When a neutral Mg-on-Sn antisite in Mg2YSnN in P4/mmm (30-atom cell) is calculated with HSE06, the DOS within ~0.4 eV of EF is 0.138 states/eV per atom. When a substitutional O impurity at the P site (O(P)) in In2 Ni8 P1 in P4/mmm (1/4 substitution) is calculated with HSE06, the DOS within ~0.4 eV of EF is 0.415 states/eV per atom. When a substitutional Ag impurity at the Pd site (Ag(Pd)) in Mg4 Pd3 in R3̄ (1/12 substitution) is calculated with PBEsol (remark: doubtful), the DOS within ~0.4 eV of EF is 0.376 states/eV per atom. When Pd substituting for Nb in Nb3Ir in Pm-3n (1 in 24) is calculated with PBEsol, the DOS within ~0.4 eV of EF is 0.775 states/eV per atom. When Mn8 Nb3 Si1 in P3m1 is calculated with PBEsol, the DOS within ~0.4 eV of EF is 1.223 states/eV per atom, the electron spin polarization in an energy window around EF is 0.93 % and the maximum site-projected spin moment is 0.357 μB. When a substitutional Mn impurity at the Ti site (Mn(Ti)) in B2 Ti1 in P3̄m1 (1/18 substitution) is calculated with r2SCAN, the DOS within ~0.4 eV of EF is 0.146 states/eV per atom, the electron spin polarization in an energy window around EF is 21.19 %, the M_tot per cell is 3.555 μB and the maximum site-projected spin moment is 3.202 μB. When χ-WCo₃ is calculated with WC, the DOS within ~0.4 eV of EF is 0.835 states/eV per atom, the electron spin polarization in an energy window around EF is -3.47 % and the maximum site-projected spin moment is 0.280 μB. We ran r2SCAN on a neutral Zn-on-Zr antisite defect (Zn(Zr)) in Co1 In1 Zn1 Zr1 in F4̄3m (cell size N_atoms = 32) and found that its DOS within ~0.4 eV of EF is 0.518 states/eV per atom, its electron spin polarization in an energy window around EF is -43.59 %, its M_tot per cell is 8.382 μB and its maximum site-projected spin moment is 1.532 μB. When B3 Re1 U1 in P6₃/mmc is calculated with HISS, the DOS within ~0.4 eV of EF is 0.148 states/eV per atom. When Cu2 Mo1 Nb3 Ni2 in P4mm is calculated with HSE06, the DOS within ~0.4 eV of EF is 0.649 states/eV per atom. When ordered AlAs₀.₅Sb₀.₅ in Cm is calculated with HSE12s, the DOS within ~0.4 eV of EF is 0.251 states/eV per atom. When a substitutional Ru impurity at the Cu site (Ru(Cu)) in L12 AuCu₃ in Pm3̄m (1/24 substitution) is calculated with PBEsol, the DOS within ~0.4 eV of EF is 0.369 states/eV per atom. When 6R-TaS₂ in R3m is calculated with vdW-DF-C09, the DOS within ~0.4 eV of EF is 0.529 states/eV per atom. We ran r2SCAN on Ba1 Ir1 O4 Sr1 in Cmcm and found that its DOS within ~0.4 eV of EF is 0.447 states/eV per atom. When a neutral Sn-on-Pt antisite defect (Sn(Pt)) (site 1 of 2) in Pt2 Se8 Sn1 Ti1 in P3m1 (cell size N_atoms = 36) is calculated with optB88-vdW, the DOS within ~0.4 eV of EF is 0.222 states/eV per atom. When a substitutional Pb impurity at the Sn site (Pb(Sn)) in C2 Mg1 Sn1 Ti4 in P6̄m2 (1/4 substitution) is calculated with LAK, the DOS within ~0.4 eV of EF is 0.487 states/eV per atom. We ran HISS on C4 Ta1 W1 Zr2 in P2/m and found that its DOS within ~0.4 eV of EF is 0.239 states/eV per atom. When Ag substituting for Ru in CaRuRhC2 in I-4m2 (1 in 5) is calculated with PBEsol, the DOS within ~0.4 eV of EF is 0.299 states/eV per atom. When a neutral Ba vacancy in BaPt2Sb2 in C2/m (40-atom cell) is calculated with HSE03, the DOS within ~0.4 eV of EF is 0.445 states/eV per atom. When Ba2IrAgN in P4/mmm is calculated with optB88-vdW, the DOS within ~0.4 eV of EF is 0.395 states/eV per atom. When a substitutional As impurity at the Te site (As(Te)) (next to 3 Hf) in a sheet of Hf2 Se2 Te4 Ti1 (1/12 substitution) is calculated with PBEsol, the DOS within ~0.4 eV of EF is 0.301 states/eV per atom. We ran r²SCAN+rVV10 on Ba1 Ca1 La1 N2 in P2/m and found that its DOS within ~0.4 eV of EF is 0.255 states/eV per atom. When CuCoGaO4 in Imma is calculated with LDA (remark: not the ground state), the DOS within ~0.4 eV of EF is 0.714 states/eV per atom, the electron spin polarization in an energy window around EF is -14.05 % and the maximum site-projected spin moment is 2.560 μB. When a neutral Hf vacancy (V(Hf)) (site 1 of 3) in C1 Hf3 N5 Zr3 in P3m1 (cell size N_atoms = 36) is calculated with r²SCAN+SOC, the DOS within ~0.4 eV of EF is 0.237 states/eV per atom.